Simulation summary

Q: What does r²SCAN+rVV10 give for the reaction Si-N + H2S → Si-SH + H-N of one molecule with one Si-N bond in amorphous hydrogenated silicon carbonitride (a-SiCN:H) containing 39 at.% hydrogen (Si36N22C28H54 model) (at one 1.77 Å bond picked for a low transition state, with the attacked Si bonded to 2 N and 2 C, and the leaving N to 1 H and 2 Si at angles of 116° and 118° to the bond, at the transition state) (remark: the glass is a bond-switching model; the highest of 2 saddles; the attacked bond doesn't fully break; a higher saddle may lie on the way)?
A: The Bader charge of the attacked Si is 2.80 e, the Bader charge of the leaving N is -1.73 e, the Bader charge of the molecule's S is -0.60 e and the Bader charge of the transferred H is 0.48 e.